DFT results

We ran HSE on the H–vacancy complex (H$_{\mathrm{i}}$–V$_{\mathrm{O}}$) in zircon-type hafnium(IV) silicate (charge -2, spin 1/2, about C1 symmetry, nucleus: O with 1 Si at 1.72 Å and 2 Hf at 2.09 to 2.21 Å, 3.79 Å from the atom with the most spin) and found that its principal component of A(¹⁷O) with the smallest absolute value is -20.5 MHz, its intermediate-magnitude principal value of the ¹⁷O hyperfine tensor is -20.7 MHz, its ¹⁷O principal hyperfine coupling constant (largest in magnitude) is -28.0 MHz and its core spin-polarisation contribution to A$_{iso}$(¹⁷O) is 1.49 MHz.
When the reaction O-[C3H9Si]* + MoO2Br2 → O-MoOBr2(O[C3H9Si])* at a full inhibitor layer of (dimethylamino)trimethylsilane (bound by SiMe3(NMe2) + H* → SiC3H9* + C2H7N; 2.8 per nm²) on amorphous SiO2 with 4.1 OH per nm² (1.45 nm² cell, gas at 10 Pa) is calculated with transition-state theory on r²SCAN+rVV10 (remark: not checked against measurements; one patch of a glass that a learned potential made; the slab has a lower form; with estimated vibrations), the log10(ν / s⁻¹) of the reaction out of the adsorbed state at 400 °C is 11.9 and the lg(k/s⁻¹) for the reaction starting from the adsorbed state, 400 °C is 0.7.
We ran r²SCAN on TiN (space group Fm-3m) (in compression along [111], other stresses relaxed) and found that its d(Ti–N) of the most stretched bond at compressive strain ε$_c$ = 20% is 2.099 angstrom, its d(Ti–N) of the most stretched bond at compressive strain ε$_c$ = 21% is 2.104 angstrom and its d(Ti–N) of the most stretched bond at compressive strain ε$_c$ = 22% is 2.109 angstrom.
When a Ga atom (bonded to 4 O; to 5 O without the defect; 3.41 Å from the defect) at interstitial H (charge +1; as a hydroxyl; nearest metals In at 2.7 Å, In at 2.7 Å, In at 2.8 Å, In at 3.2 Å and Ga at 3.4 Å) in a-InGaZnO (In:Ga:Zn = 2:1:1) is calculated with HSE06 on r²SCAN geometries (remark: such values missed their lab check; a learned potential made the glass), the ⁷¹Ga quadrupole coupling constant (C_Q) is 11.9 MHz.
When gaseous AlMe2Br (name: bromodimethylaluminium) is calculated with ωB97M-V//ωB97X-D3(BJ), the √⟨r²⟩ of the excess-electron orbital at the anion's equilibrium structure is 2.3 angstrom.
We ran rev-vdW-DF2 on Rh(C$_2$H$_4$)* → Rh* + C$_2$H$_4$* on the Rh(111) surface (remark: this method missed its lab check) and found that its activation energy (E$_a$) relative to the adsorbed reactant state is 0.52 eV.
When the gas-phase dissociation SbBr⁺ → Sb + Br⁺ is calculated with ωB97M-V//ωB97X-D3(BJ) (remark: not checked against measurements), the dissociation energy D_0 is 6.07 eV.
We ran r²SCAN on Ta at the bcc Mo Σ11 (113)[1$\bar{1}$0] symmetric tilt boundary (solute swapped for a Mo atom 2.7 Å from the plane of the boundary, one per 0.99 nm² of boundary area) (remark: this method missed its lab check) and found that its energy of the segregated solute minus that of the solute on a substitutional site in bulk Mo is -0.06 eV.
When Ru(cyclo-C(CH$_2$CH$_2$)CHCHCHCHCH)(CH$_2$CHCHCH$_2$)* → Ru(CH$_2$CHCHCH$_2$)* + cyclo-C(CH$_2$CH$_2$)CHCHCHCHCH* on Ru(10$\bar{1}$5) is calculated with optB88-vdW//rev-vdW-DF2 (remark: this method puts whole depositions too far uphill; a bond is so stretched that an adsorbate may be little more than its pieces), the reaction energy E$_{rxn}$, non-interacting separate adsorbates is -0.58 eV.
We ran TASK on r²SCAN geometries on SiGe (space group F-43m) doped with 8.7×10²⁰ cm⁻³ N occupying 3.7% of the Ge sublattice (ordered alloy, neutral dopants in a periodic supercell, undoped r2SCAN lattice parameters, 3m site symmetry, without SOC) (remark: not checked against measurements; another form is close in energy, and other methods may prefer it) and found that its supercell magnetic moment per dopant atom is 1 Bohr magnetons, its local spin moment m_N is 0.06 Bohr magnetons and its magnetic moment μ$_{NN}$ on the neighbors of N is 0.30 Bohr magnetons.
We ran DD-r²SCAN on a Li-for-Hf substitution (Li$_{\mathrm{Hf}}$) in m-hafnium(IV) oxide (ground-state configuration in each charge state) (remark: not checked against measurements) and found that its transition level ε(-/3-) measured from the VBM is 2.09 eV, its d(E$_T$ − E$_V$)/dp, -1/-3 level is 14 meV/GPa and its pressure coefficient of the energy separation from the (-1/-3) level up to the CBM is -7 meV/GPa.
When the reaction O-Hf(NEtMe)3* + H2O → O-Hf(NEtMe)2(OH)* + HNEtMe (co-reactant's ligand exchange; following O-H* + Hf(NEtMe)4 → O-Hf(NEtMe)3* + HNEtMe; the grafted Hf is bonded to two O of the surface) on hydroxylated m-ZrO$_2$($\bar{1}$11) with 4.5 bridging OH groups per nm² (slab model with a 1.33 nm² lateral cell) is calculated with transition-state theory on ωB97M-V//r²SCAN+rVV10 (remark: r2SCAN+rVV10 missed its lab check on barriers; a higher saddle may lie on the way; the barrier may be largely the molecule's release from another site), the log₁₀ of the rate of crossing the barrier from the gas, per free site, in s⁻¹, at p = 1 Torr and T = 300 °C is 2.3, the log₁₀ of the rate of crossing the barrier from the gas, per free site, in s⁻¹, at p = 1 Torr and T = 400 °C is 2.2, the log10 of the rate constant in s⁻¹ from the adsorbed state at 100 °C is -2.8, the log10 of the rate constant in s⁻¹ from the adsorbed state at 200 °C is 0.5, the log10 of the rate constant in s⁻¹ from the adsorbed state at 300 °C is 2.6 and the log10 of the rate constant in s⁻¹ from the adsorbed state at 400 °C is 4.1.
We ran harmonic transition-state theory on r²SCAN+rVV10//rev-vdW-DF2 on the reaction Al(CH3)* + H* → Al* + CH4* on Ni(111) (remark: the same calculation in rev-vdW-DF2 missed its lab check on barriers) and found that its lg(k$_f$/s⁻¹) at 200 °C, site-normalised, unit coverages is -8.4, its lg(k$_f$/s⁻¹) at 300 °C, site-normalised, unit coverages is -4.7, its lg(k$_f$/s⁻¹) at 400 °C, site-normalised, unit coverages is -2.1 and its log10 of the reverse rate constant in s⁻¹ at 300 °C, per site at unit coverages is 1.7.
We ran BEEF-vdW on rescaled rev-vdW-DF2 geometries on the O_Ti defect 4.7 Å beneath the Si-terminated (111) surface of C54-TiSi$_2$ (lattice parameters a < b < c, O moves off the lattice site on relaxation) (remark: the same calculation in rev-vdW-DF2 missed its lab check on pure metals; the clean surface is partly reconstructed) and found that its ΔE for host + H$_2$O(g) → host with O replacing one Ti + H$_2$(g) + Ti(s) is 3.70 eV.
When a hydroxyl's O at interstitial H (charge +1) in a-InGaZnO (In:Ga:Zn = 5:1:3) is calculated with r²SCAN with a full core hole (remark: such values missed their lab check; a learned potential made the glass; some sites aren't minima in HSE06; some sites include a lasting rearrangement of the glass), the site-averaged O K-edge XANES onset energy (16 sites, 0.25 Mb cross-section criterion, 1 eV broadening, energy scale aligned with the measured ZnO peak) is 533.26 eV, the minimum O K-edge absorption onset over 16 sites (cross-section threshold 0.25 Mb, 1 eV broadening, calibrated to the measured ZnO peak) is 532.72 eV, the highest site-resolved O K-edge NEXAFS onset (16 sites, threshold of 0.25 Mb, spectra broadened by 1 eV and calibrated to the experimental peak of ZnO) is 533.89 eV, the site-to-site variation in the oxygen K-edge onset (1σ, 16 sites) is 0.40 eV, the mean O K-edge absorption threshold energy over the 6 sites coordinated to 2 In and 1 Zn (defined at 0.25 Mb, 1 eV broadening, energy axis calibrated on the measured ZnO peak) is 533.19 eV and the onset energy E$_{onset}$ of the O K absorption edge at 0.25 Mb (average of the 5 sites with a first coordination shell of 3 In, 1 eV broadening, calibrated against the measured ZnO peak) is 533.04 eV.
We ran ωB97M-V//ωB97X-D3(BJ) on the gas-phase dissociative electron attachment e⁻ + GaMe2(Me-amd) → GaMe2⁻ + Me-amd (Me-amd: N,N'-dimethylacetamidinato) (remark: not checked against measurements) and found that its thermochemical onset at 0 K is 3.17 eV.
When an O vacancy near the interface of amorphous Al2O3 on amorphous InGa3Zn2O8 (2.6 Å into the amorphous InGa3Zn2O8 from interface 1, total charge +1, reaction: H in the O vacancy → the vacancy + H on a nearby anion) is calculated with r²SCAN (remark: one path at one site in one model; the products have a lower arrangement; only H's modes are counted; not checked against measurements), the zero-point vibrational energy (ZPVE) correction to the forward barrier height, with H is -0.065 eV, the forward-barrier shift from zero-point motion with deuterium is -0.046 eV, the ΔE$_{ZPE}$,rev (H) is -0.189 eV, the zero-point energy correction to the reverse barrier for deuterium is -0.134 eV, the zero-point energy contribution to ΔE of reaction, with hydrogen is 0.124 eV and the ZPE correction to ΔE$_{rxn}$ with D in place of H is 0.088 eV.
When the gas-phase dissociation Zn(OH)2⁺ → Zn(OH) + OH⁺ is calculated with ωB97M-V//ωB97X-D3(BJ) (remark: not checked against measurements), the dissociation energy D_0 is 6.29 eV.
We ran optB86b-vdW on r²SCAN geometries on a Na-for-Ta substitution (Na$_{\mathrm{Ta}}$) in hexagonal tantalum disilicide (space group P6$_2$22, hexagonal) (chemical-potential range limited by precipitation of the pure elements or by vacancies forming spontaneously, without other compounds as competing phases) (remark: not checked against measurements) and found that its defect formation energy of dissolved Na, Ta-rich chemical potentials, bulk Na reference is 3.58 eV and its defect formation energy of dissolved Na, Si-rich chemical potentials, bulk Na reference is 2.22 eV.
We ran ωB97M-V//ωB97X-D3(BJ) on the gas-phase dissociative electron attachment e⁻ + CF3SO3H → CF3SO3⁻ + H (parent molecule: trifluoromethanesulfonic acid) (remark: not checked against measurements) and found that its thermochemical onset at 0 K is -0.62 eV.
When the reaction CCO* → CO* + C* on W(110) is calculated with rev-vdW-DF2, the breaking C–C bond length in the transition state is 1.76 angstrom, the abs(ν$_{imag}$) at the TS, rigid slab is 393 cm-1, the net Bader charge on the adsorbate in the activated complex is -1.34 e and the ZPE difference between transition state and initial state is -0.04 eV.
When an interstitial N atom (N$_{\mathrm{i}}$) in monoclinic indium gallium zinc oxide (space group P2/m, monoclinic) (Ga and Zn ordered in rows, charge +1, spin 1, about Cs symmetry, nucleus: N with 1 O at 1.24 Å and 2 In at 2.26 Å, part of the defect and with the most spin) is calculated with HSE (remark: this charge is never the stable one), the smallest-magnitude principal value of the ¹⁴N hyperfine tensor is -13.6 MHz, the nitrogen-14 hyperfine interaction tensor eigenvalue with the middle absolute value is 32.6 MHz, the largest-magnitude principal value of the ¹⁴N hyperfine tensor is 43.8 MHz and the core-polarization contribution to the ¹⁴N isotropic hyperfine coupling constant is -32.9 MHz.
We ran GGA-PBEsol on hexagonal Ba$_5$Ga$_5$Pb (space group P$\bar{6}$m2, hexagonal) (geometry optimized at the r²SCAN level) and found that its Fermi velocity averaged over the Fermi surface is 4.45 ×10⁵ m/s.
We ran DD-RSH-CAM on a K-for-Al substitution (K$_{\mathrm{Al}}$) in aluminium nitride (remark: this charge state isn't settled) and found that its minimum K–N interatomic distance in charge state -2 is 2.35 angstrom and its potassium displacement from the lattice site in the -2 charge state is 0.13 angstrom.